First-principles data

## InSbS2Se (space group #11)
r2SCAN+D3(BJ) results
formation enthalpy: -0.47 eV/atom

## LiY2Ag (space group #123)
r2SCAN+SOC results
formation enthalpy: -0.13 eV/atom

## MoWV8 (space group #2)
HSE06 results
formation enthalpy: -0.05 eV/atom

## LuZr3N4 (space group #221)
OFR2 results
formation enthalpy: -2.01 eV/atom